Calculated properties

crystal, symmetry, theory, lattice constant a [Å], lattice constant c [Å], density [g/cm³], mean distance to the nearest neighbour [Å], shortest distance from Br to its first shell of neighbours [Å], longest distance from Br to its first shell of neighbours [Å]
La2GeBr2, P-3m1, HSE06+D3, 4.409, 10.09, 4.987, 3.071, 3.091, 3.091